Calculated properties

| crystal | symmetry | system | theory | remark | result |
|---|---|---|---|---|---|
| AgC3N2H6S | P-1 | O_N center, Wyckoff position 2i (0.4, 0.26, 0.93) | HSE06 | - | trap level E_t − E_v (+1/0) 2.31 eV; trap depth E_c − E_t (+1/0) 2.10 eV; trap level E_t − E_v (0/-1) 2.44 eV; trap depth E_c − E_t (0/-1) 1.97 eV |
| PbTi2O6 | C2/m | Ti_i center | HSE06 | further charges may be stable | trap level E_t − E_v (+4/+3) 2.07 eV; trap depth E_c − E_t (+4/+3) 0.15 eV; trap level E_t − E_v (+3/+2) 2.14 eV; trap depth E_c − E_t (+3/+2) 0.09 eV; trap level E_t − E_v (+2/+1) 2.19 eV; trap depth E_c − E_t (+2/+1) 0.04 eV |